Calculated properties

Compound & Space group & Case & Functional & Remark & Result \\
\hline
La2GdO3 & P-3m1 & (10-12) surface & RPBE & - & adsorption energy of H by RPBE -0.50 eV \\
Hf₄CoGa & P4/mcc & - & RPBE & - & adsorption energy of H by RPBE -0.85 eV \\
BaRu₂O₆ & P-31m & (10-11) surface plane & RPBE & - & adsorption energy of H by RPBE -0.59 eV; adsorption energy of CH3 by RPBE 0.61 eV; adsorption energy of H less that of CH3 by RPBE -1.20 eV \\
gamma-Nb4N3 & I4/mmm & (100) surface & RPBE & - & adsorption energy of H by RPBE -0.47 eV \\
TiZnGa₂ & P4/mmm & (111) surface plane, slab: large & RPBE & - & adsorption energy of H by RPBE -0.19 eV; adsorption energy of S by RPBE -1.60 eV; adsorption energy of H less that of S by RPBE 1.41 eV \\
maslovite (BiPtTe) & - & (100) surface plane & RPBE & - & adsorption energy of H by RPBE -0.15 eV \\
ZnMn2Te4 & Fd-3m & (100) surface & RPBE & - & adsorption energy of H by RPBE 0.38 eV; adsorption energy of Cl by RPBE -0.12 eV; adsorption energy of H less that of Cl by RPBE 0.51 eV \\
HfZr₄N₄ & I4/m & (001) surface plane & RPBE & - & adsorption energy of H by RPBE -0.48 eV \\
K₂Zn₅As₄ & Cmcm & (100) surface plane & RPBE & relaxed again to a volume 9% larger than its try's & adsorption energy of H by RPBE 0.37 eV \\
TmZr₂Pd₉ & P4/mmm & (113) surface plane & RPBE & - & adsorption energy of H by RPBE -0.63 eV; adsorption energy of CO by RPBE -1.50 eV; adsorption energy of H less that of CO by RPBE 0.87 eV \\
HfZn₃ & P6₃/mmc & (10-10) surface plane & RPBE & - & adsorption energy of H by RPBE -0.17 eV \\
MgPt₂Ge & P6₃/mmc & slab: large & RPBE & - & adsorption energy of H by RPBE -0.30 eV \\
ZrTaN & P4/nmm & (001) surface & RPBE & - & adsorption energy of H by RPBE 0.27 eV; adsorption energy of N by RPBE 1.07 eV; adsorption energy of H less that of N by RPBE -0.803 eV \\
Nb4CoGe & P4/mcc & - & RPBE & - & adsorption energy of H by RPBE -0.94 eV \\
CuZn2AlSe4 & I-42m & (102) surface & RPBE & - & adsorption energy of H by RPBE 0.44 eV \\
Zr6CoAs2 & P-62m & - & RPBE & - & adsorption energy of H by RPBE -1.14 eV \\
RhSn₂ & Cmce & (111) surface plane & RPBE & - & adsorption energy of H by RPBE -0.03 eV; adsorption energy of CO by RPBE -0.988 eV; adsorption energy of H less that of CO by RPBE 0.96 eV \\
Pd₄CuGaP & P4/mmm & (001) surface plane & RPBE & - & adsorption energy of H by RPBE -0.27 eV \\
Ti₂NiAl₃ & P6₃/mmc & (10-10) surface plane & RPBE & - & adsorption energy of H by RPBE -0.76 eV \\
Ni2PtSi & P4/mbm & (201) surface & RPBE & - & adsorption energy of H by RPBE -0.45 eV; adsorption energy of S by RPBE -1.222 eV; adsorption energy of H less that of S by RPBE 0.78 eV \\
BaMo₃Te₃ & P6₃/m & (10-10) surface plane & RPBE & - & adsorption energy of H by RPBE -0.23 eV; adsorption energy of OH by RPBE -1.669 eV; adsorption energy of H less that of OH by RPBE 1.44 eV \\
Ti₃ReRh₂ & P-3m1 & (10-12) surface plane, slab: large & RPBE & - & adsorption energy of H by RPBE -0.949 eV \\
Sr₂PtZn & R3m & (0001) surface plane & RPBE & - & adsorption energy of H by RPBE -0.409 eV; adsorption energy of CO by RPBE -0.45 eV; adsorption energy of H less that of CO by RPBE 0.04 eV \\
Ti₄SiC₂ & Cmcm & (130) surface plane & RPBE & - & adsorption energy of H by RPBE -1.08 eV; adsorption energy of N by RPBE -1.71 eV; adsorption energy of H less that of N by RPBE 0.629 eV \\
Zr₄FeZn₃ & Im-3m & (110) surface plane, slab: large & RPBE & - & adsorption energy of H by RPBE -0.83 eV \\
LiPd₇ & Fm-3m & (111) surface plane & RPBE & - & adsorption energy of H by RPBE -0.56 eV; adsorption energy of O by RPBE 1.08 eV; adsorption energy of H less that of O by RPBE -1.64 eV \\
Ba₃CuZn₃ & Imm2 & (001) surface plane & RPBE & relaxed again to a volume 11% larger than its try's & adsorption energy of H by RPBE -0.20 eV \\
Hf2Sb3Te & Cm & (20-1) surface & RPBE & - & adsorption energy of H by RPBE 0.168 eV \\
Ac₄GeTe₃ & Cmmm & (201) surface plane & RPBE & - & adsorption energy of H by RPBE 0.09 eV; adsorption energy of S by RPBE -1.77 eV; adsorption energy of H less that of S by RPBE 1.85 eV \\
Fe11Si5 & Pm-3m & (110) surface & RPBE & - & adsorption energy of H by RPBE -0.73 eV; adsorption energy of S by RPBE -2.26 eV; adsorption energy of H less that of S by RPBE 1.53 eV \\
Ta₂Se & C2/m & (001) surface plane & RPBE & - & adsorption energy of H by RPBE -0.01 eV; adsorption energy of OH by RPBE -0.83 eV; adsorption energy of H less that of OH by RPBE 0.82 eV \\
Ti₂Ge & I4/mcm & (101) surface plane & RPBE & - & adsorption energy of H by RPBE -0.94 eV; adsorption energy of OH by RPBE -1.73 eV; adsorption energy of H less that of OH by RPBE 0.79 eV \\